{"formula": "barium rhodium tungsten oxide Ba3Rh2WO9", "sg": "P63/mmc, #194", "xc": "r²SCAN", "valence-band separation Ev1 − Ev2 [eV]": 0.00}
{"formula": "sodium lutetium palladium oxide NaLuPdO3", "sg": "C2/m, #12", "xc": "r²SCAN", "valence-band separation Ev1 − Ev2 [eV]": 0.27}
{"formula": "C8H14N2O2", "sg": "P-1, #2", "xc": "r2SCAN+rVV10", "valence-band separation Ev1 − Ev2 [eV]": 0.00}
{"formula": "cadmium arsenate", "sg": "P-1, #2", "xc": "r²SCAN", "valence-band separation Ev1 − Ev2 [eV]": 0.13}